Simulation summary

crystal & case & method & remark & result \\
\hline
amorphous As2Se3 & one NH3 molecule, at one cell's bottleneck, centred 2.03 Å from the nearest atom of the undisturbed glass, closest contact H to Se 2.57 Å & r²SCAN+rVV10 & not checked against measurements; a learned potential made the glass; a lower path may be missing & barrier to permeation (highest point of the easiest path through the glass, relative to the free gas) 0.42 eV; barrier to diffusion (highest point of the easiest path through the glass, relative to the lowest site) 1.16 eV; zero-point correction to the barrier to permeation 0.06 eV \\
GeSe2 (amorphous) & one H2 molecule, in the limiting constriction of one cell, whose centre lies 2.29 Å from the nearest atom of the undistorted network, shortest contact 2.49 Å for H···Se & PBE0-D3(BJ) on r²SCAN+rVV10 geometries & not checked against measurements; a learned potential made the glass & barrier to permeation (highest point of the easiest path through the glass, relative to the free gas) 0.32 eV; barrier to diffusion (highest point of the easiest path through the glass, relative to the lowest site) 0.48 eV \\
MgAl2O4 (amorphous) & one Ne atom, at one cell's bottleneck, in a ring of 2 Al, 2 Mg and 4 O atoms, centred 1.86 Å from the nearest atom of the undisturbed glass, closest contact Ne to Al 2.13 Å & PBE0-D3(BJ) on r²SCAN+rVV10 geometries & not checked against measurements; a learned potential made the glass & barrier to permeation (highest point of the easiest path through the glass, relative to the free gas) 2.43 eV; barrier to diffusion (highest point of the easiest path through the glass, relative to the lowest site) 2.26 eV \\
Nb2O5 (amorphous) & one H2O molecule, in the limiting constriction of one cell, whose centre lies 1.68 Å from the nearest atom of the undistorted network, shortest contact 1.69 Å for H···O & r²SCAN+rVV10 & not checked against measurements; a learned potential made the glass; bonds of the glass change; for the intact gas, which may also react with the glass; what the saddle joins is unconfirmed; the barrier is only a lower bound for its path; one of the path's saddles is unconfirmed, so the barrier may be too low; a lower path may be missing & barrier to permeation (highest point of the easiest path through the glass, relative to the free gas) 0.64 eV; zero-point correction to the barrier to permeation 0.11 eV \\
Sc2O3 (amorphous) & one Ne atom, at one cell's bottleneck, in a ring of 3 Sc and 3 O atoms, centred 1.8 Å from the nearest atom of the undisturbed glass, closest contact Ne to O 2.15 Å & PBE0-D3(BJ) on r²SCAN+rVV10 geometries & not checked against measurements; a learned potential made the glass & barrier to permeation (highest point of the easiest path through the glass, relative to the free gas) 3.03 eV; barrier to diffusion (highest point of the easiest path through the glass, relative to the lowest site) 1.84 eV \\
Ga2O3 (amorphous) & one Ne atom, at one cell's bottleneck, in a ring of 5 Ga and 5 O atoms, centred 1.47 Å from the nearest atom of the undisturbed glass, closest contact Ne to O 2.34 Å & r²SCAN+rVV10 & not checked against measurements; a learned potential made the glass; bonds of the glass change & barrier to permeation (highest point of the easiest path through the glass, relative to the free gas) 2.03 eV; barrier to diffusion (highest point of the easiest path through the glass, relative to the lowest site) 1.69 eV; zero-point correction to the barrier to permeation 0.04 eV \\
amorphous SnO2 & one N2 molecule, at one cell's bottleneck, in a ring of 6 Sn and 6 O atoms, centred 1.32 Å from the nearest atom of the undisturbed glass, closest contact N to O 2.26 Å & rev-vdW-DF2 on r²SCAN+rVV10 geometries & not checked against measurements; a learned potential made the glass; bonds of the glass change; for the intact gas, which may also react with the glass; a lower path may be missing & barrier to permeation (highest point of the easiest path through the glass, relative to the free gas) 5.42 eV; barrier to diffusion (highest point of the easiest path through the glass, relative to the lowest site) 3.08 eV \\
Ta3N5 (amorphous) & one H2 molecule, at one cell's bottleneck, in a ring of 4 Ta and 4 N atoms, centred 1.98 Å from the nearest atom of the undisturbed glass, closest contact H to N 1.89 Å & PBE0-D3(BJ) on r²SCAN+rVV10 geometries & not checked against measurements; a learned potential made the glass; for the intact gas, which may also react with the glass & barrier to permeation (highest point of the easiest path through the glass, relative to the free gas) 1.76 eV; barrier to diffusion (highest point of the easiest path through the glass, relative to the lowest site) 1.74 eV \\
Al3O3N (amorphous) & one N2 molecule, at one cell's bottleneck, in a ring of 6 Al, 1 N and 5 O atoms, centred 0.91 Å from the nearest atom of the undisturbed glass, closest contact N to Al 2.17 Å & PBE0-D3(BJ) on r²SCAN+rVV10 geometries & not checked against measurements; a learned potential made the glass; bonds of the glass change; for the intact gas, which may also react with the glass & barrier to permeation (highest point of the easiest path through the glass, relative to the free gas) 4.81 eV; barrier to diffusion (highest point of the easiest path through the glass, relative to the lowest site) 3.01 eV \\
Hf2Si2O5N2 (amorphous) & one H2O molecule, at one cell's bottleneck, in a ring of 2 Hf, 4 Si, 1 N and 5 O atoms, centred 1.72 Å from the nearest atom of the undisturbed glass, closest contact H to O 1.38 Å & r²SCAN on r²SCAN+rVV10 geometries & not checked against measurements; a learned potential made the glass; for the intact gas, which may also react with the glass & barrier to permeation (highest point of the easiest path through the glass, relative to the free gas) 1.16 eV; barrier to diffusion (highest point of the easiest path through the glass, relative to the lowest site) 1.80 eV \\
GeO2 (amorphous) & one He atom, at one cell's bottleneck, in a ring of 8 Ge and 8 O atoms, centred 2.24 Å from the nearest atom of the undisturbed glass, closest contact He to O 2.38 Å & r²SCAN+rVV10 & not checked against measurements; a learned potential made the glass & barrier to permeation (highest point of the easiest path through the glass, relative to the free gas) 0.16 eV; barrier to diffusion (highest point of the easiest path through the glass, relative to the lowest site) 0.19 eV; zero-point correction to the barrier to permeation 0.04 eV \\
densified form of amorphous SiO2 & one HF molecule, at one cell's bottleneck, in a ring of 9 Si and 9 O atoms, centred 1.9 Å from the nearest atom of the undisturbed glass, closest contact H to O 1.55 Å & r²SCAN+rVV10 & not checked against measurements; the glass is a bond-switching model; a lower path may be missing & barrier to permeation (highest point of the easiest path through the glass, relative to the free gas) 0.53 eV; barrier to diffusion (highest point of the easiest path through the glass, relative to the lowest site) 0.99 eV; zero-point correction to the barrier to permeation 0.09 eV \\
GeS2 (amorphous) & one N2 molecule, at one cell's bottleneck, in a ring of 9 Ge and 9 S atoms, centred 2.42 Å from the nearest atom of the undisturbed glass, closest contact N to S 3.11 Å & rev-vdW-DF2 on r²SCAN+rVV10 geometries & not checked against measurements; a learned potential made the glass; the energy may include a settling of the glass & barrier to permeation (highest point of the easiest path through the glass, relative to the free gas) 0.29 eV; barrier to diffusion (highest point of the easiest path through the glass, relative to the lowest site) 0.55 eV \\
In2O3 (amorphous) & one H2 molecule, at one cell's bottleneck, in a ring of 3 In and 3 O atoms, centred 1.84 Å from the nearest atom of the undisturbed glass, closest contact H to O 1.87 Å & PBE0-D3(BJ) on r²SCAN+rVV10 geometries & not checked against measurements; a learned potential made the glass; for the intact gas, which may also react with the glass; a lower path may be missing & barrier to permeation (highest point of the easiest path through the glass, relative to the free gas) 2.10 eV; barrier to diffusion (highest point of the easiest path through the glass, relative to the lowest site) 1.81 eV \\
TiSi2O6 (amorphous) & one H2O molecule, at one cell's bottleneck, in a ring of 4 Ti, 6 Si and 10 O atoms, centred 2.05 Å from the nearest atom of the undisturbed glass, closest contact H to O 1.82 Å & rev-vdW-DF2 on r²SCAN+rVV10 geometries & not checked against measurements; a learned potential made the glass; a lower path may be missing & barrier to permeation (highest point of the easiest path through the glass, relative to the free gas) 0.25 eV; barrier to diffusion (highest point of the easiest path through the glass, relative to the lowest site) 1.17 eV \\
Ta2O5 (amorphous) & one Ne atom & r²SCAN on r²SCAN+rVV10 geometries & not checked against measurements; a learned potential made the glass; in some cells the top is approximate, as no saddle converged, or the barrier is only a lower bound for its path & barrier to permeation (highest point of the easiest path through the glass, relative to the free gas, median over 5 cells) 1.48 eV; barrier to diffusion (highest point of the easiest path through the glass, relative to the lowest site, median over 5 cells) 1.46 eV \\
Y2O3 (amorphous) & one He atom, at one cell's bottleneck, in a ring of 4 Y and 4 O atoms, centred 2.01 Å from the nearest atom of the undisturbed glass, closest contact He to O 2.20 Å & PBE0-D3(BJ) on r²SCAN+rVV10 geometries & not checked against measurements; a learned potential made the glass & barrier to permeation (highest point of the easiest path through the glass, relative to the free gas) 0.58 eV; barrier to diffusion (highest point of the easiest path through the glass, relative to the lowest site) 0.44 eV \\
amorphous ZrSiO4 & one Ne atom, at one cell's bottleneck, in a ring of 2 Zr, 3 Si and 5 O atoms, centred 1.86 Å from the nearest atom of the undisturbed glass, closest contact Ne to O 2.29 Å & r²SCAN on r²SCAN+rVV10 geometries & not checked against measurements; a learned potential made the glass & barrier to permeation (highest point of the easiest path through the glass, relative to the free gas) 1.31 eV; barrier to diffusion (highest point of the easiest path through the glass, relative to the lowest site) 1.27 eV \\
amorphous CaMgSi2O6 & one Ar atom, at one cell's bottleneck, in a ring of 1 Ca, 2 Mg, 3 Si and 6 O atoms, centred 1.12 Å from the nearest atom of the undisturbed glass, closest contact Ar to O 2.60 Å & PBE0-D3(BJ) on r²SCAN+rVV10 geometries & not checked against measurements; a learned potential made the glass; bonds of the glass change & barrier to permeation (highest point of the easiest path through the glass, relative to the free gas) 2.10 eV; barrier to diffusion (highest point of the easiest path through the glass, relative to the lowest site) 1.34 eV \\
bridged organosilica glass (SiCOH) with 25% CH2 and 75% O bridges (simulated as Si32C16O48H32) & one HF molecule, at one cell's bottleneck, in a ring of 8 Si, 2 C and 6 O atoms, centred 2.17 Å from the nearest atom of the undisturbed glass, closest contact H to O 1.57 Å & PBE0-D3(BJ) on r²SCAN+rVV10 geometries & not checked against measurements; the glass is a bond-switching model & barrier to permeation (highest point of the easiest path through the glass, relative to the free gas) 0.10 eV; barrier to diffusion (highest point of the easiest path through the glass, relative to the lowest site) 0.56 eV \\
LaAlO3 (amorphous) & one H2 molecule, in the limiting constriction of one cell, whose centre lies 1.73 Å from the nearest atom of the undistorted network, shortest contact 1.53 Å for H···O & PBE0-D3(BJ) on r²SCAN+rVV10 geometries & not checked against measurements; a learned potential made the glass; bonds of the glass change; for the intact gas, which may also react with the glass; the gas reacts beyond the saddle & barrier to permeation (highest point of the easiest path through the glass, relative to the free gas) 1.20 eV; barrier to diffusion (highest point of the easiest path through the glass, relative to the lowest site) 1.15 eV \\
SiOₓ glass (x = 1.5, simulated as Si44O66) & one He atom, at one cell's bottleneck, in a ring of 8 Si and 7 O atoms, centred 1.93 Å from the nearest atom of the undisturbed glass, closest contact He to O 2.25 Å & rev-vdW-DF2 on r²SCAN+rVV10 geometries & not checked against measurements; the glass is a bond-switching model & barrier to permeation (highest point of the easiest path through the glass, relative to the free gas) 0.55 eV; barrier to diffusion (highest point of the easiest path through the glass, relative to the lowest site) 0.59 eV \\
InGaZnO4 (amorphous) & one Kr atom, at one cell's bottleneck, in a ring of 3 In, 3 Zn and 6 O atoms, centred 2.04 Å from the nearest atom of the undisturbed glass, closest contact Kr to O 2.64 Å & PBE0-D3(BJ) on r²SCAN+rVV10 geometries & not checked against measurements; a learned potential made the glass; bonds of the glass change; a lower path may be missing & barrier to permeation (highest point of the easiest path through the glass, relative to the free gas) 4.69 eV; barrier to diffusion (highest point of the easiest path through the glass, relative to the lowest site) 2.96 eV \\
La2Si2O7 (amorphous) & one He atom, at one cell's bottleneck, in a ring of 4 La and 4 O atoms, centred 1.65 Å from the nearest atom of the undisturbed glass, closest contact He to O 2.08 Å & r²SCAN on r²SCAN+rVV10 geometries & not checked against measurements; a learned potential made the glass; bonds of the glass change & barrier to permeation (highest point of the easiest path through the glass, relative to the free gas) 0.96 eV; barrier to diffusion (highest point of the easiest path through the glass, relative to the lowest site) 0.78 eV \\